r2SCAN predicts that the (110) surface of RhAuCuZn in F-43m (10.6 Å film) has a work function of 4.81 eV.
PBEsol predicts that CoRhNi6Cu6 in Pm, no. 6 has a net moment of 0.39 μB/atom.
r2SCAN predicts that a neutral fluorine interstitial in Mg5MnS6 in C2/m, no. 12 (36-atom simulation cell) has a calculated widest gap near the Fermi level of 1.126 eV and a calculated gap between filled and empty levels of 0.458 eV.
r2SCAN gives Mg2HfPd9 in P4/mmm, no. 123 a density of states within about 0.4 eV of the Fermi level of 0.745 states/eV per atom.
HSE06 gives tantalum on the yttrium site in YPdZn4 in F-43m, no. 216 (1-in-4 replacement) a density of states within about 0.4 eV of the Fermi level of 0.282 states/eV per atom.
r2SCAN predicts that palladium on the silver site (site 3 of 3) in Ag2Cu in C2/m, no. 12 (1-in-24 replacement) has a lattice constant a of 4.075 Å, a lattice constant b of 4.045 Å, a lattice constant c of 16.80 Å, a mean distance from the doped site to its 12 nearest neighbours of 2.876 Å and a change in volume per atom of -0.579 %.
r2SCAN+D4+SOC predicts that In3GaTe2Se2 in Pm, no. 6 has an energy of formation of -0.53 eV/atom.
r2SCAN+D3(BJ) gives a neutral fluorine vacancy (next to 2 Y) in NaLiY2F8 in Cmcm, no. 63 (24-atom simulation cell) a net spin moment of the cell of 1 μB and a largest spin moment on one atom of 0.074 μB.
PBEsol+D3 predicts that Ba2CaGa2P4 in C2/m, no. 12 has a calculated band gap of 0.15 eV.
AM05 gives V6Al2C in Immm a density of states within about 0.4 eV of the Fermi level of 0.766 states/eV per atom.
DD-r2SCANH predicts that KTe3O6F in R-3 has a calculated widest gap near the Fermi level of 5.561 eV and a calculated gap between filled and empty levels of 5.561 eV.
LDA gives bromine on the iodine site in a sheet of CdI2 (1-in-24 replacement) an ionization energy of 6.39 eV.
HSE06 predicts that HfZrPdS6 in P1, no. 1 (remark: doubtful: it includes the strain energy of another functional's geometry) has an energy of mixing from Zr2PdS6 and Hf2PdS6 in the P-1 structure of -0.718 meV/atom.
r2SCAN gives oxygen on the nitrogen site (site 2 of 3) in Hf3Zr2TiN6 in P-3m1, no. 164 (1-in-24 replacement) a lattice constant a of 3.184 Å, a lattice constant c of 15.64 Å, a mean distance from the doped site to its 6 nearest neighbours of 2.342 Å and a change in volume per atom of 0.086 %.
HSE06 gives Au substituting for Si (site 3 of 3) in 6H-SiC in P63mc (1 in 24) (remark: doubtful) a net spin moment of the cell of 0.500 μB and a largest spin moment on one atom of 0.115 μB.
r2SCAN predicts that a Hf3ZrBi2As2(11-20) slab in P3m1, no. 156 (7.8 Å thick) has a density of states within about 0.2 eV of the Fermi level of 0.655 states/eV per atom.